First-principles data

formula  space group  system  theory  result
Zn5TeS4  I-4, No. 82  (130) surface  DFT (r2SCAN)  surface energy σ 0.62 J/m²
Sn2Hf4N3  Cmcm, No. 63  -  DFT (r2SCAN)  area fraction of the dominant facet family in the Wulff shape 70 %; ⟨γ⟩_Wulff 0.64 J/m²
Li2Te2O5  Pbcn, No. 60  -  DFT (r2SCAN)  bulk modulus B0 28 GPa
Bi3AsTe3  Pm, No. 6  -  r2SCAN+rVV10  computed minimum direct energy gap 0.48 eV